Calculated properties

Ir1 P2 in P21/c, C substituting for P, 4e Wyckoff site, (x, y, z) = (0.17, 0.12, 0.81) by r²SCAN with HSE06 band edges => acceptor level (0/-) above E_v 0.02 eV, acceptor level (0/-) below E_c 1.15 eV